compound & case & method & remark & result \\
\hline
ZrO$_{2}$:(Y,H) in the polar Pca2₁ phase, 6.25% cation-site Y and 3.12% anion-site H & stress-free, one quasi-random Zr30Y2O62H2 cell, uniform polarization reversal with the polar and spacer layers swapping roles & DFT-LDA & not checked against measurements & energy of the switched state relative to the initial state, with the dopant sites unchanged 24.9 meV per formula unit; spontaneous polarization P$_{s}$ (half the switched charge along c) 53.3 μC cm⁻² \\
bare (001) surface of the monoclinic polymorph of WO$_{3}$ & ordered monolayer of the carboxylic acid C12H25NO2 (R-COOH → RCOO* + H*, R = 11-aminoundecyl, H* on a surface anion), 1.84 molecules per nm², 1 per cell & r2SCAN+rVV10 on rev-vdW-DF2 geometries & this kind of calculation missed its lab check; such changes were mostly too negative; protons moved, so the layer isn't quite the equation's product & surface-dipole contribution to the work function change on coating (vacuum-level step, no band bending) -0.94 eV \\